DFT results

Crystal  Space group  Case  Method  Result
monoclinic Sc5SiSe5  No. 12  (010) surface plane, outermost layer Sc5SiSe5, subsurface Sc5SiSe5  r2SCAN  outer atoms move out from slab middle (Sc) -0.16 Å; outer atoms move out from slab middle (Si) 0.07 Å
tetragonal ZrSnBi  No. 129  (100) surface plane, outermost layer half a plane of ZrSnBi, subsurface ZrSnBi  r²SCAN+rVV10  outer atoms move out from slab middle (Zr) -0.20 Å; outer atoms move out from slab middle (Bi) -0.07 Å; outer atoms move out from slab middle (Sn) 0.21 Å
hexagonal Co5Ni  No. 189  (10-10) surface plane, outermost layer 2 Co, subsurface CoNi  r2SCAN  outer atoms move out from slab middle (Co) -0.09 Å
spherocobaltite (CoCO3)  -  (10-14) surface plane, outermost layer O, subsurface CoCO  r²SCAN+U  outer atoms move out from slab middle (O) -0.05 Å
vendidaite (Al2(SO4)(OH)3Cl·6H2O)  -  (010) surface plane, outermost layer 2 H, subsurface 2 O  r²SCAN+rVV10  outer atoms move out from slab middle (H) -0.04 Å
tetragonal Ag2ZnSnS4  No. 121  (001) surface plane, outermost layer half a plane of Ag, subsurface 2 S  r2SCAN  outer atoms move out from slab middle (Ag) -1.15 Å
tetragonal MgMo2Si2  No. 127  (100) surface plane, outermost layer half a plane of Mg, subsurface Si  r2SCAN  outer atoms move out from slab middle (Mg) 0.05 Å
Cu2CdGeSe2S2  C2  (100) surface, ending in half a plane of Cu over SeS  r2SCAN  outer atoms move out from slab middle (Cu) -1.09 Å
Sr5Ge2P6  Pbam  (100) surface, ending in half a plane of Sr over P  r²SCAN+rVV10  outer atoms move out from slab middle (Sr) -0.22 Å
Ca2Cu  Pnma  (001) surface, ending in Ca over Ca and Cu  r²SCAN+rVV10  outer atoms move out from slab middle (Ca) -0.02 Å
monoclinic SrSbAs  No. 11  (10-2) surface plane, outermost layer Sb, subsurface Sr  r²SCAN+rVV10  outer atoms move out from slab middle (Sb) 0.15 Å
monoclinic RbVF4·2H2O  No. 15  (11-1) surface plane, outermost layer Rb, subsurface H  r²SCAN+U  outer atoms move out from slab middle (Rb) -0.28 Å
tetragonal NbSiP  No. 129  (001) surface plane, outermost layer P, subsurface Nb  r2SCAN  outer atoms move out from slab middle (P) -0.07 Å
Rb3Cu2Cl7  Ccce  (010) surface, ending in Cl over Rb  r²SCAN+rVV10  outer atoms move out from slab middle (Cl) 0.00 Å
tetragonal CaCo2P2  No. 139  (001) surface plane, outermost layer half a plane of Ca, subsurface P  r2SCAN  outer atoms move out from slab middle (Ca) -0.11 Å
hexagonal Sc5Si3  No. 193  (10-11) surface plane, outermost layer half a plane of Sc, subsurface Si  r2SCAN  outer atoms move out from slab middle (Sc) -0.27 Å
tetragonal NaAgF4  No. 140  (001) surface plane, outermost layer half a plane of Ag, subsurface 2 F  r2SCAN  outer atoms move out from slab middle (Ag) -1.09 Å
monoclinic C6H8MnO4  No. 15  (11-1) surface plane, outermost layer H, subsurface H and MnHO  r²SCAN+rVV10  outer atoms move out from slab middle (H) 0.17 Å
tetragonal AgCu2MnSe4  No. 121  (001) surface plane, outermost layer half a plane of Cu, subsurface 2 Se  r2SCAN  outer atoms move out from slab middle (Cu) -2.69 Å
monoclinic C12H22CaO14  No. 5  (001) surface plane, outermost layer H, subsurface O  r²SCAN+rVV10  outer atoms move out from slab middle (H) 0.03 Å
SrHfV2O8  C2/m  (11-2) surface, ending in O over O  r2SCAN  outer atoms move out from slab middle (O) -0.12 Å
tetragonal LaMnIrGe2  No. 119  (001) surface plane, outermost layer half a plane of La, subsurface Ge  r2SCAN  outer atoms move out from slab middle (La) -0.36 Å
orthorhombic SrSi2B2O8  No. 62  (100) surface plane, outermost layer O (out of 3 O), subsurface 2 B, 2 O (out of 3 O), 2 O, Sr, 2 O, 2 Si, O, O, 2 Si, 2 O, Sr, 2 O and 3 O  r2SCAN  outer atoms move out from slab middle (O) -0.13 Å
δ′-SrSiO3  -  (001) surface plane, outermost layer O, subsurface SrO  r2SCAN  outer atoms move out from slab middle (O) -0.04 Å
Ba3Sb2O6  P-1  (001) surface, ending in Ba over Sb  r2SCAN  outer atoms move out from slab middle (Ba) -0.25 Å
C15 YIr2  No. 227  (111) surface plane, outermost layer half a plane of Ir, subsurface Y  r2SCAN  outer atoms move out from slab middle (Ir) -0.10 Å
InS  Pnnm  (010) surface, ending in S over In  r2SCAN  outer atoms move out from slab middle (S) 0.51 Å
SrMgP3O2N5  P21/c  (10-1) surface, ending in P over 2 N, O, SrMgN, P2O, 2 N, 2 N, P2O, SrMgN, O, 2 N, P, P, 2 N, O, SrMgN and P2O  r2SCAN  outer atoms move out from slab middle (P) -0.56 Å
LiLa2OsO6  P21/c  (001) surface, ending in half a plane of La2O2 over 2 O, LiOs, 2 O, La2O2 and 2 O  r2SCAN  outer atoms move out from slab middle (O) 0.02 Å; outer atoms move out from slab middle (La) -0.49 Å
SrMgPdSn2  P4/nmm  (100) surface, ending in SrMgPdSn2 over SrMgPdSn2  r2SCAN  outer atoms move out from slab middle (Sr) -0.21 Å; outer atoms move out from slab middle (Mg) 0.02 Å; outer atoms move out from slab middle (Pd) -0.19 Å; outer atoms move out from slab middle (Sn) 0.08 Å
hexagonal HfNiAl  No. 189  (10-10) surface plane, outermost layer Hf, subsurface Ni  r2SCAN  outer atoms move out from slab middle (Hf) -0.14 Å
monoclinic Lu6Ge4O17  No. 13  (10-1) surface plane, outermost layer O, subsurface Ge and Lu  r2SCAN  outer atoms move out from slab middle (O) 0.66 Å